Computed values

tetragonal Pd2K2CsH3 (I4/mmm); DFT-r2SCAN; net magnetization 0.00 μ_B/atom
RbCaOsO4 (P4/nmm); DFT-r2SCAN; net magnetization 0.00 μ_B/atom
cubic SnRh2Sc (Fm-3m); DFT-r2SCAN; net magnetization 0.18 μ_B/atom
cubic Fe4KCsO7 (F-43m); DFT-r2SCAN; net magnetization 0.00 μ_B/atom
monoclinic Ti4ScS5 (C2); DFT-r2SCAN; net magnetization 0.00 μ_B/atom
Co5Ru3P4 (Pm); DFT-r2SCAN; net magnetization 0.49 μ_B/atom
MnFePt2 (I4/mmm); DFT-r2SCAN; net magnetization 0.00 μ_B/atom
monoclinic Sc2IBr2 (C2/m); HSEsol; net magnetization 0.00 μ_B/atom
monoclinic V2TiLi3O6 (C2/m); r2SCAN+U; net magnetization 0.00 μ_B/atom
Ni4Ga5 (R-3m); DFT-PBE; net magnetization 0.00 μ_B/atom
K2NiPt2Se4 (Fmmm); r2SCAN+rVV10; net magnetization 0.00 μ_B/atom
monoclinic Sn4LiRb3 (P21); DFT-r2SCAN; net magnetization 0.00 μ_B/atom
monoclinic Cs3(OH)3·2H2O (Pm); r2SCAN+rVV10; net magnetization 0.00 μ_B/atom
rhombohedral Be8Ni3B (R3m); DFT-r2SCAN; net magnetization 0.00 μ_B/atom
tetragonal SnBa4TeS4 (I4/mmm); DFT-r2SCAN; net magnetization 0.00 μ_B/atom
hexagonal Fe2BS (P63/mmc); DFT-r2SCAN; net magnetization 0.00 μ_B/atom
tetragonal OsNiO4 (I41md); r2SCAN+U; net magnetization 0.01 μ_B/atom
ScSeI (Pmmn); r2SCAN+rVV10; net magnetization 0.00 μ_B/atom
RaBaFeMoO6 (F-43m); r2SCAN+U; net magnetization 0.00 μ_B/atom
tetragonal BeNaP (P4/nmm); LAK; net magnetization 0.00 μ_B/atom
cubic Cu5Zr (F-43m); DFT-r2SCAN; net magnetization 0.00 μ_B/atom
Ba(BF4)F (Pmn21); DFT-PBE; net magnetization 0.00 μ_B/atom
hexagonal PbZr2C (P63/mmc); DFT-r2SCAN; net magnetization 0.00 μ_B/atom
Fe4Co5Ga (C2/m); DFT-r2SCAN; net magnetization 2.00 μ_B/atom